Compound, System, Functional, Remark, Reaction energy (from the separated reactants to the adsorbed products) [eV], Reaction energy (from the separated reactants to the separated products) [eV], "Reaction energy (from the separated reactants to the separated products, with the surface annealed) [eV]", Desorption energy of the gaseous product [eV]
amorphous HfO2 film surface with an areal OH density of 6.7/nm², "reaction O-H* + MoCp2H2 → O-MoH(C5H5)2* + H2 (MoCp2H2 = bis(cyclopentadienyl)dihydridomolybdenum), 1.19 nm² cell", optB88-vdW//r2SCAN+rVV10, not checked against measurements; one patch of a glass that a learned potential made, -0.38, -0.31, -0.49, 0.07